First-principles data

At the ωB97M-V/C-PCM//B3LYP-D4 level, the aqueous cleavage of the Si-O bond of Si(OH)3-OAs(OH)2 (a cluster model of arsenic-doped oxide) by water (helped by H3PO4) (associative attack at 1 molar etchant, with 3 more water molecules included explicitly) (remark: this method missed its lab check) shows a Gibbs free energy of the reactant complex relative to the separated reactants at 25 °C of 37.9 kJ mol⁻¹, a ΔG(INT1, adduct) at 25 °C relative to separated reactants of 49.5 kJ mol⁻¹, a relative Gibbs energy of TS2 (hydrogen transfer, 25 °C, separated reactants as zero) of 76.4 kJ mol⁻¹, a relative Gibbs energy of the adduct INT2 (25 °C, separated reactants as zero) of 82.2 kJ mol⁻¹, a Gibbs free energy at 25 °C of the 3rd activated complex (Si-O bond scission plus 2 hydrogen transfers) minus that of the isolated reactants of 79.7 kJ mol⁻¹ and a relative free energy of the product complex (PC) at 25 °C, with the sum of the isolated reactants set to zero of 38.6 kJ mol⁻¹. According to optB88-vdW//r2SCAN+rVV10, the reaction MoO2Cl2 → MoO2Cl* + Cl* at a full inhibitor layer of 3-hexyne (bound by hexyne → C6H9* + ½ H2; 3.4 per nm²) on clean tungsten (110) surface (1.48 nm² surface unit cell) (remark: not checked against measurements; the top may be a constrained point on the way into the layer) has a ΔE$_{TS}$ (vs. separated reactants) of -0.07 eV. According to harmonic transition-state theory on r2SCAN+rVV10//rev-vdW-DF2, the reaction ScCp2Cl* + Al(N(CH3)2)2* → ScCp2* + Al(N(CH3)2)2Cl* on Al/Sc-terminated Al3Sc(111) (remark: the same calculation in rev-vdW-DF2 missed its lab check on barriers) has a log₁₀(k$_{1}$/s⁻¹), forward step, per site with θ = 1 for each adsorbed reactant, T = 200 °C of 6.4, a log₁₀(k$_{1}$/s⁻¹), forward step, per site with θ = 1 for each adsorbed reactant, T = 300 °C of 7.3, a log₁₀(k$_{1}$/s⁻¹), forward step, per site with θ = 1 for each adsorbed reactant, T = 400 °C of 8.0 and a log10 of the reverse reaction rate per site in s⁻¹ at unit coverages and 300 °C of 8.3. At the PBE0-D3(BJ) level, gaseous TaF4(NCO) shows a dipole moment of 0.85 D, an energy of the highest occupied molecular orbital of -10.05 eV, a calculated HOMO-LUMO separation of 7.23 eV, a ZPE correction to the electronic energy of 58.9 kJ mol⁻¹, a standard entropy S° at 298 K of 406 J/(mol K) and a harmonic ν̃ of the most intense IR band of 2385 cm-1. According to r2SCAN on r2SCAN+rVV10 geometries, a Pca2_1 Hf$_{0.5}$Zr$_{0.5}$O$_{2}$ (011) slab in vacuum (8 cation layers) (polarization along c, alternating Hf and Zr planes, 3 O per 37 Å² cell on each surface replaced by 2 F each) (remark: not checked against measurements) has a bulk energy of the parent phase with respect to monoclinic P21/c bulk of 54.6 meV per cation and an E$_{vac}$ at the face with positive polarisation charge referenced to E$_{vac}$ at the face with negative polarisation charge of -1.20 eV. At the r2SCAN + T-matrix level, beryllium incorporated on the zinc sublattice in wurtzite ZnO in No. 186 (neutral charge state) (remark: not checked against measurements) shows a phonon frequency at the scattering resonance of 5.5 THz. At the r2SCAN+rVV10 level, polar orthorhombic (Pca21) HfO2 with Sc on 6.25% of the cation sites and compensating vacancies on 1.56% of the O sites ((111) film at -1% biaxial strain, one quasi-random Hf30Sc2O63 cell) (remark: not checked against measurements) shows a lattice parameter a of 5.198 Å, a unit-cell dimension along the b axis of 4.996 Å and a c of 5.048 Å. At the r²SCAN level, the fcc Al(111) / 7 atomic planes of N-terminated rock-salt TiN(111) / fcc Al(111) junction (listed from the bottom up, strained by up to 3.7%, close-packed rows parallel, the two leads aligned) (remark: this method missed its lab check; an idealized interface) shows an interfacial adhesion energy of the top Al on TiN of 4.83 J/m^2. At the r²SCAN level, a Si dangling orbital (•Si≡Ge2O) in the near-interface region of HfO$_{2}$/SiO$_{2}$ on (001)-oriented Si$_{0.75}$Ge$_{0.25}$ strained to the Si lattice (0.4 Å into the Si0.75Ge0.25 from interface 4, the lower (001) face of Si0.75Ge0.25 against SiO2, total charge +1, reaction: Si-H + H in a bond of the channel → bare Si + H2) (remark: one path at one site in one model; the same calculation in HSE06 missed its lab check) shows an energy of the initial configuration referenced to the lone neutral dangling bond, a free H$_{2}$ molecule and a hole at the Si$_{0.75}$Ge$_{0.25}$ VBM of -0.27 eV, a relative TS energy (reference: neutral dangling bond alone + H$_{2}$ gas + hole at E$_{v}$ of Si$_{0.75}$Ge$_{0.25}$) of 0.95 eV and an energy of the final configuration relative to an isolated uncharged dangling bond, H$_{2}$ in vacuum and a hole at the valence-band maximum of Si$_{0.75}$Ge$_{0.25}$ of 0.10 eV. According to PBEsol on r2SCAN geometries, a recoiling O atom in Al$_{2}$O$_{3}$ (corundum structure, PKA coordinated by 4 Al, 190-atom supercell, T = 0 K, recoil direction about 3° from [$\bar{1}$010] and 48° from the direction to a bonded neighbor, impact parameter 0.1 Å with the O atom 2.5 Å ahead, single trajectory at a PKA energy of 22.6 eV) (remark: not checked against measurements) has a trajectory maximum of E$_{pot}$ − E$_{pot}$(perfect crystal) of 16.47 eV. At the LAK on r2SCAN geometries level, an O atom (neighbours In at 2.18 Å (which has 5 O), In at 2.21 Å (6 O), In at 2.23 Å (6 O), Zn at 2.30 Å (5 O); 4.8 Å from the defect) at an O vacancy holding one H (charge 0; as H on metal; the missing O was bonded to 3 In and 1 Zn; nearest metals Zn at 1.6 Å, In at 2.1 Å, In at 2.2 Å, In at 3.6 Å and In at 3.6 Å) in amorphous 4:1:1 indium-gallium-zinc oxide (remark: not checked against measurements; a learned potential made the glass; this form is never the stable one in HSE06) shows a ¹⁷O a$_{iso}$ of -57.2 MHz, a smallest-magnitude principal value of the ¹⁷O hyperfine tensor of -42.9 MHz, an intermediate-magnitude ¹⁷O A-tensor principal component of -43.3 MHz and a largest-magnitude principal component of the oxygen-17 hyperfine interaction of -85.4 MHz. According to r2SCAN ΔSCF on HSE06 geometries, an O atom (bonded to 2 Si at 1.61 to 1.62 Å with an angle of 130°; 4.9 Å into the amorphous SiO2 from the interface) in a stack of SiO$_{2}$/Si(111) (model 2) (remark: atoms' shifts narrowly missed their lab check; one small model of the interface) has an O 1s chemical shift from the average binding energy in the bulk-like region of the amorphous SiO$_{2}$ of -0.17 eV. According to r²SCAN, B at the symmetric tilt GB in hcp Ru with boundary plane (11$\bar{2}$3) and tilt axis [1$\bar{1}$00] (interstitial occupancy, solute areal density of 3.63×10¹⁴ cm⁻²) has a minimum B-Ru internuclear distance of 2.14 Å, a net atomic charge of the B solute from Bader analysis of -0.19 e and a change in grain boundary normal expansion with respect to the clean boundary of 0.16 Å. At the PBEsol level, Ru3 cluster on Ti(0001) (most favorable lying-down configuration) (remark: includes a change of the slab's own moment; the program warned about an electronic state; the slab's magnetism may be an artefact) shows a shortest Ru-Ru distance in the cluster of 2.93 Å, a nearest-neighbor distance to a surface Ti atom of 2.29 Å, a net Hirshfeld spin moment of the cluster of 0.0 μB and a metal–support adhesion energy of the whole cluster, with the free cluster held in its adsorbed shape (positive if bound) of 19.75 eV. According to LC-ωPBE-D3(BJ)/SMD//B3LYP-D4, Si–O bond cleavage in the hafnium silicate cluster model Si(OH)$_{3}$–OHf(OH)$_{3}$ by F⁻ in aqueous solution (associative attack at 1 molar etchant, with 3 more water molecules included explicitly) (remark: this method missed its lab check; the metal has fewer neighbors than in many solids, so may react far more easily than its film; the metal may hold too few waters; forms with a further bridge, which can be much lower, were left out) has a ΔG‡(25 °C, largest rise from reactants or any earlier minimum) of 65.1 kJ mol⁻¹ and a log10 of the per-bond transition state theory rate in s⁻¹ at 25 °C in 1 M etchant of 1.4. According to ωB97M-V without VV10//ωB97X-D3(BJ), gaseous FeH(CO) (name: carbonylhydridoiron) (remark: not checked against measurements) has a mean static electronic polarizability volume α′ of 7.86 Å³. At the harmonic transition-state theory on r2SCAN+rVV10//rev-vdW-DF2 level, the reaction AlH(CH$_{3}$)F* → AlHF* + CH$_{3}$* on Al-terminated γ-TiAl(110) (remark: the same calculation in rev-vdW-DF2 missed its lab check on barriers; the slab's lower magnetic state isn't used) shows a lg(k$_{fwd}$/s⁻¹) at 200 °C of 3.8, a lg(k$_{fwd}$/s⁻¹) at 300 °C of 5.5, a lg(k$_{fwd}$/s⁻¹) at 400 °C of 6.6, a log10 of the reverse reaction rate per site in s⁻¹ at unit coverages and 300 °C of 10.0 and a common logarithm of the reaction probability per molecule striking the surface from the gas at 300 °C of 0.0. At the r²SCAN level, interstitial C near the SiO$_{2}$/4H-SiC interfaces on both polar faces (6.1 Å into the 4H-SiC from interface 2, the C face, (000-1), of 4H-SiC against SiO2, bonded to 1 C + 2 Si at charge +2, bonded to 4 Si at charge -2) (remark: one site in one model; shallow levels aren't counted; a lower state of another sort isn't counted; the defect moves or rebonds away from this site) shows a q(E$_{F}$ = E$_{VBM}$), 4H-SiC of 2 e and a stable charge q for a Fermi energy at the 4H-SiC conduction-band edge of -2 e. According to PBEsol, the band of the umbrella of SiH3 bonded to Si (mixed with the umbrella of SiH3 bonded to Ge; one mode per cell) at the reacting site after the step Si2H6(g) → SiH3* + SiH3* (at the two atoms of one dimer (bare Si and bare Ge)) on otherwise hydrogen-saturated 2×1 silicon (001) surface (2.4 nm² supercell) (remark: not checked against measurements; the product may have lower forms) has an infrared intensity per cell for polarization perpendicular to the surface of 160 km/mol. At the ωB97M-V//ωB97X-D3(BJ) level, gaseous BH2Br (name: bromoborane) shows a Br 4p contribution to the hole orbital after ionisation without geometry relaxation of 83 %, a H 1s contribution to the hole orbital after ionisation without geometry relaxation of 14 % and a √⟨r²⟩ of the orbital emptied upon vertical ionization of 1.6 Å. At the PBEsol on HSE06 geometries level, a complex of chlorine incorporated on the oxygen sublattice and a vacant oxygen site in m-ZrO$_{2}$ (charge -2, spin 1/2, on the O site with 4 Zr at a mean 2.21 Å and the O site with 3 Zr at a mean 2.09 Å, about C1 symmetry, nucleus: Cl with 3 Zr at 2.41 to 2.59 Å and 3 O at 2.67 to 2.73 Å, part of the defect, 4.38 Å from the atom with the most spin) (remark: the isotropic part lacks core polarization; in a test radical the isotropic part was over 25% off the all-electron value) shows a ³⁵Cl isotropic HFCC of -0.09 MHz and an A$_{aniso}$(³⁵Cl) (A∥ = A$_{iso}$ + 2A_aniso) of 0.28 MHz. At the rev-vdW-DF2 on r2SCAN+rVV10 geometries level, one Ag atom on a perfect hexagonal SiO$_{2}$ bilayer sheet without a substrate (remark: the same calculation in r2SCAN+rVV10 missed its lab check) shows an adsorption energy at the most stable site, relative to the isolated atom (positive = bound) of 0.07 eV and a transition-state energy for penetration relative to the free atom of 0.56 eV. At the LAK level, fluorite-type CoSi$_{2}$ in No. 225 (cell and coordinates from the r²SCAN meta-GGA) shows a ballistic-limit conductance per cross-sectional area, current crossing the (001) plane of 0.780 ×10¹⁵ S/m², a ballistic-limit conductance per cross-sectional area, current crossing the (110) plane of 0.794 ×10¹⁵ S/m² and a ballistic-limit conductance per cross-sectional area, current crossing the (111) plane of 0.819 ×10¹⁵ S/m². At the PBE0-D3(BJ)//ωB97X-D3(BJ) level, the reactant complex of the gas-phase abstraction Ir(EtCp)(chd) + CH3 → Ir(cyclo[C(CH2CH2)CHCHCHCH])(chd) + CH4 (doublet; chd: 1,3-cyclohexadiene) (remark: not checked against measurements) shows an enthalpy at 298 K with respect to the infinitely separated reactants of -5.0 kJ mol⁻¹. At the ωB97M-V without VV10//ωB97X-D3(BJ) level, gaseous Ti(MeCp)Br3 (name: tribromo(methylcyclopentadienyl)titanium) shows a dipole moment of 4.94 D. At the ωB97X-D3(BJ) level, gaseous FeCpCl(CO)⁺ (quartet, cation of: carbonylchloro(cyclopentadienyl)iron) shows a Hirshfeld spin density on Cl of 0.25 and a Hirshfeld spin population of the CO ligand of 0.01. At the PBEsol level, rutile-phase TiO$_{2}$ with 1 beryllium substituted for titanium and 1 interstitial beryllium for every 8 formula units (stress-free P1 cell, most stable atomic arrangement found, axes from the ideal rutile unit cell (a ≤ b)) (remark: the same calculation in r2SCAN+rVV10 missed its lab check; the rutile cell is partly reconstructed; the cell is polar, so this may be a frozen ferroelectric's response; undoped rutile TiO2 comes out much too soft) shows a frequency of the soft mode polarized along a of 39 cm-1, a soft-mode wavenumber along b of 39 cm-1, a soft-mode frequency along the c axis of 220 cm-1, a soft-mode fraction of the ionic dielectric constant along a of 0.69, a fraction of the b-axis ionic permittivity due to the soft mode of 0.52 and a fraction of the c-axis ionic permittivity due to the soft mode of 0.31. According to ωB97M-V//ωB97X-D3(BJ), formation of the Co(SiH$_{3}$)(CO)$_{2}$⁻ product ion from gas-phase Co(SiH$_{3}$)(CO)$_{3}$⁻ by CO loss (remark: not checked against measurements; the double hybrid and the other functionals disagree) has a dissociation energy D_0 of 1.46 eV. According to LAK + Boltzmann transport with a constant relaxation time, hexagonal Rh$_{6}$Sn$_{4}$B in No. 194 (cell and coordinates from the r²SCAN meta-GGA) (remark: the same calculation in r2SCAN missed its lab check on Hall coefficients for a constant mean free path; a component's sign depends on the scattering that is assumed; so anisotropic that a polycrystal's value can lie far from the mean) has a normal Hall coefficient at 295 K (low field along a, negative for n-type conduction) of 10.1 ×10⁻¹⁰ m³/C, a low-field ordinary R$_{H}$ (295 K, H ∥ c) of -8.38 ×10⁻¹⁰ m³/C and an ordinary Hall effect (OHE) coefficient averaged over orientations at 295 K (weak field, negative for electrons) of 3.96 ×10⁻¹⁰ m³/C. At the r²SCAN level, an In atom (bonded to 5 O; 3.42 Å from the defect) at an O vacancy (charge +2; the missing O was bonded to 2 In and 1 Ga; nearest metals In at 2.2 Å, Ga at 2.9 Å, Zn at 3.2 Å, In at 3.4 Å and Ga at 3.8 Å) in amorphous 2:1:1 indium-gallium-zinc oxide (remark: not checked against measurements; a learned potential made the glass; without the cell's charged background, about 0.2 eV higher per unit of positive charge; with the core hole its sign may differ) shows an initial-state In 1s core-level binding energy shift relative to the In average in the defect-free film of 0.08 eV and an In 1s BE shift (initial state only, same atom, defective minus pristine) of 0.07 eV. At the ωB97M-V//ωB97X-D3(BJ) level, gaseous SbH2Me (name: dihydrido(methyl)antimony) shows a ΔE$_{relax}$ (cation, neutral geometry → cation geometry) of -0.52 eV. According to r²SCAN, Sb_Si at the CoSi$_{2}$(111)/β-Si$_{3}$N$_{4}$(0001) coincidence interface (Si-terminated CoSi$_{2}$) (lowest-energy site, one solute atom per 0.49 nm², 4:1 surface unit cell match, twist angle 0°, Si$_{3}$N$_{4}$ strain -1.2% and -1.2%) (remark: an idealized interface, with no sites tried inside the Si3N4) has a solute-to-nearest-Co distance for the Sb solute of 2.37 Å, a solute-to-nearest-Si distance for the Sb solute of 2.78 Å, a q$_{Bader}$ of the Sb solute of 0.30 e and a Voronoi atomic volume of segregated Sb of 15.5 Å³.